DFT results

According to harmonic transition-state theory on r²SCAN+rVV10//rev-vdW-DF2, the reaction Ru(acac)2(CO)2* → Ru(acac)(CO)2* + acac* on Ru(0001) (acac: acetylacetonate) (remark: the same calculation in rev-vdW-DF2 missed its lab check on barriers; a ligand is bound by another atom than usual; DFT didn't follow the whole path) has a lg(k_rev/s⁻¹) at 300 °C, site-normalised, unit coverages of -7.0.
At the harmonic transition-state theory on r²SCAN+rVV10//rev-vdW-DF2 level, the reaction Rh(EtCp)(cod)* → Rh(cyclo[C(CHCH3)CHCHCHCH])(cod)* + H* on Rh(100) (cod: 1,5-cyclooctadiene) (remark: the same calculation in rev-vdW-DF2 missed its lab check on barriers; an adsorbate's ring lies on the surface, and has nearly left its metal) shows a lg(k_rev/s⁻¹) at 300 °C, site-normalised, unit coverages of -9.4.
According to harmonic transition-state theory on r²SCAN+rVV10//rev-vdW-DF2, the Ir(C2H5)(CO)3* fragmentation step giving Ir(CO)3* + C2H5* on an Ir(111) slab (remark: the same calculation in rev-vdW-DF2 missed its lab check on barriers) has a lg(k_rev/s⁻¹) at 300 °C, site-normalised, unit coverages of 2.6.
According to harmonic transition-state theory on RPBE//rev-vdW-DF2, the reaction Ni(tmeda)Cl* + Al(CH3)3Cl* → Ni(tmeda)(CH3)Cl* + Al(CH3)2Cl* on Al/Ni-terminated NiAl(110) (tmeda: tetramethylethylenediamine) (remark: a bond is so stretched that an adsorbate may be little more than its pieces; only an estimate, as no saddle converged; further bonds break past the saddle) has a lg(k_rev/s⁻¹) at 300 °C, site-normalised, unit coverages of -0.2.
According to harmonic transition-state theory on optB88-vdW//rev-vdW-DF2, the elementary step SiH2I2* → SiH2I* + I* on CoSi(100) (Co/Si termination, Cl precoverage 8.5 nm⁻²) (1.17 nm² of surface per periodic cell) (remark: the same calculation in rev-vdW-DF2 missed its lab check on clean surfaces' barriers; the surface itself rearranges; the layer rearranges into a higher form than its reference, and a lower one may exist; the saddle has no imaginary mode on a rigid slab; the barrier may be too low, as DFT didn't follow the whole path) has a lg(k_rev/s⁻¹) at 300 °C, site-normalised, unit coverages of 4.0.